Calculated properties

amorphous In-Ga-Zn oxide (In:Ga:Zn = 2:1:1), Ga atom (bonded to 4 O; 3.01 Å from the defect) at an O vacancy holding two H (charge +2; as one H on metal and a hydroxyl; the missing O was bonded to 1 In, 1 Ga and 1 Zn; nearest metals Ga at 1.8 Å, Zn at 2.1 Å, In at 2.1 Å, Ga at 3.0 Å and Zn at 3.6 Å) by r²SCAN (remark: not checked against measurements; a learned potential made the glass; includes a lasting rearrangement of the glass; without the cell's charged background, about 0.2 eV higher per unit of positive charge; with the core hole its sign may differ) -> initial-state gallium 1s core-electron binding energy minus its mean value in the film without defects 0.44 eV, initial-state ΔBE(Ga 1s) vs. the same atom without the defect 0.03 eV
free-standing Hf0.5Zr0.5O2 slab (parent phase: monoclinic P21/c, orientation: (100), cation layers: 6), Hf/Zr on alternate atomic planes, both surfaces substituted, each with 1 × (3 O → 2 N) per 27 Å² cell by r²SCAN+rVV10 (remark: not checked against measurements; the k-mesh can miss a band edge) -> mean IE of the two faces 5.64 eV, E_vac − E_CBM averaged over both faces 2.66 eV, calculated bandgap (counting any surface states) 2.98 eV
amorphous Al2O3 surface with an OH density of 7.2 nm⁻², reaction O-H* + InCp → O-In* + CpH (InCp = (cyclopentadienyl)indium), 1.11 nm² supercell by rev-vdW-DF2//r²SCAN+rVV10 (remark: not checked against measurements; one patch of a glass that a learned potential made; the slab has a lower form) -> reaction energy from the separated reactants to the adsorbed products -0.73 eV, energy of the separated products relative to the separated reactants -0.32 eV, E_des of the gaseous product 0.40 eV
orthorhombic antipolar Hf0.5Zr0.5O2 (space group No. 61, Pbca) containing titanium on 6.25% of its cation sites, -3% biaxial strain relative to the polar phase's (111) plane, lowest-energy orientation for this phase, one Hf15Zr15Ti2O64 SQS cell by LDA (remark: not checked against measurements) -> energy relative to the polar orthorhombic Pca2_1 film -26.2 meV per formula unit
isolated neutral Ne–Al diatomic system, lowest-energy electronic solution found, vs. two non-interacting atoms by scalar-relativistic PBE0 (remark: not checked against measurements) -> two-body interaction energy at 0.4 Å separation 633.1 eV, two-body interaction energy at 0.45 Å separation 465.3 eV, two-body interaction energy at 0.5 Å separation 353.7 eV, two-body interaction energy at 0.6 Å separation 225.2 eV, two-body interaction energy at 0.7 Å separation 148.6 eV, two-body interaction energy at 0.8 Å separation 88.05 eV
SiC (silicon carbide) in No. 216, (110) APB, laterally translated relative to the ideal structure, repeat distance of 30 Å by HSE06 on r²SCAN geometries (remark: not checked against measurements) -> calculated bandgap of the fault-free crystal 2.227 eV
(111) face of TiN with a complete fluorine adlayer in the bulk-continuation nitrogen sites, tricarbonyl(trimethylenemethane)ruthenium adsorbed, 0.93 nm² supercell by r²SCAN+rVV10 -> shortest O–F distance between the molecule and the surface (O in the molecule, F in the surface) 2.89 Å, total Bader charge of the adsorbed molecule 0.01 e
amorphous Ga-Zn oxide (Ga:Zn = 5:1), O vacancy holding one H (charge 0; as H on metal; the missing O was bonded to 3 Ga; nearest metals Ga at 1.8 Å, Ga at 1.9 Å, Ga at 2.8 Å, Ga at 2.9 Å and Zn at 3.4 Å) by r²SCAN (remark: not checked against measurements; a learned potential made the glass; the structure isn't a minimum in HSE06; this form is never the stable one in HSE06) -> square root of the second central moment of the full EPR spectrum due to In, Ga and H hyperfine interactions 75.3 mT, standard deviation of the full EPR spectrum due to In, Ga and H hyperfine splittings excluding the largest-contributing nucleus 14.9 mT, PR_spin (fraction of cell, ≈170 atoms) 0.043
In2O3(s) in Ia-3, etch reaction 1/2 In2O3(s) + 3 HCl(g) + DME(g) → InCl3(DME)(g) + 1.5 H2O(g) (DME = 1,2-dimethoxyethane) by rev-vdW-DF2//r²SCAN+rVV10 (remark: only r2SCAN+rVV10 has a lab check's verdict; the last uptake includes an O atom's return to its site) -> overall reaction energy per atom removed -1.41 eV
elementary step cyclo[CCH(O)CHCHCHCH]* + O* -> cyclo[CCCH(O)CHCHCH]* + OH* on the Ru(10-11) surface by RPBE//rev-vdW-DF2 -> E_act vs. separately adsorbed reactants 1.58 eV
otherwise H-terminated GaN(0001), reaction NH2* + H* → NH3(g) (recombinative desorption) at two neighbouring top atoms (Ga-NH2 and Ga-H), H coverage of 3/4 monolayer, surface supercell of 1.05 nm² by RPBE//r²SCAN+rVV10 (remark: not checked against measurements; the surface rearranged as it relaxed) -> energy of reaction to the separated products 2.05 eV, surface reaction energy excluding product desorption 0.90 eV, desorption energy of the gas-phase product 1.15 eV
amorphous HfO2 surface with an OH density of 6.7 nm⁻², trimethylgallium adsorbed, 1.19 nm² supercell by transition-state theory on ωB97M-V//r²SCAN+rVV10 (remark: not checked against measurements; one patch of a glass that a learned potential made) -> Arrhenius Ea for molecular desorption at 250 °C 1.03 eV, lg(k_des/s⁻¹), molecular desorption, T = 150 °C 5.8, lg(k_des/s⁻¹), molecular desorption, T = 250 °C 8.2, lg(k_des/s⁻¹), molecular desorption, T = 350 °C 9.7, lg(k_des/s⁻¹), molecular desorption, T = 450 °C 10.9
Si vacancy near the interface of SiO2 on Si(001) under 1.5% biaxial tension, site with 4 bonded Si neighbours, 7.6 Å into Si from interface 1 by HSE06 (remark: one site in one model; the defect moves or rebonds away from this site; this method missed its lab check) -> U_eff = E(q+1) + E(q−1) − 2E(q) at q = -1 0.39 eV
AlMo3 in No. 223, off-center O_Mo by r²SCAN (remark: not checked against measurements) -> formation energy relative to the most stable O site in the extreme Mo-rich limit, where a native defect has zero formation energy 1.50 eV, formation energy relative to the most stable O site in the extreme Al-rich limit, where a native defect has zero formation energy 0.81 eV, formation energy relative to the most stable O site, at the midpoint of the chemical potential range 1.16 eV
Σ7 (21-30)[0001] symmetric tilt grain boundary in hcp Re by RPBE (remark: not checked against measurements; the work of separation may be too high; may not be converged; the cut leaves faces that lie above the crystal's plain ones) -> separation work 4.75 J m⁻²
gaseous AlMe(iBu), name: isobutyl(methyl)aluminium by binary-encounter-Bethe (BEB) theory on Hartree-Fock orbitals with an ωB97M-V threshold (remark: not checked against measurements) -> total electron-impact ionization cross section Q_ion(50 eV) 16.8 Å², total electron-impact ionization cross section Q_ion(70 eV) 17.4 Å², total electron-impact ionization cross section Q_ion(100 eV) 16.6 Å², total electron-impact ionization cross section Q_ion(200 eV) 12.8 Å², total electron-impact ionization cross section Q_ion(500 eV) 7.34 Å², total electron-impact ionization cross section Q_ion(1000 eV) 4.41 Å²